First-principles data

Within PBEsol, TiMnRuSn (No. 216) is found to have an electronic density of states near the Fermi level (within about 0.2 eV) of 0.738 states/eV per atom, an average vF of 1.926 10⁵ m/s, a spin polarization P close to the Fermi level of -86.83 %, an arithmetic mean of the Voigt and Reuss shear moduli of 96.19 GPa, a VRH-averaged elastic modulus E of 249.6 GPa and a C11 of 306.2 GPa.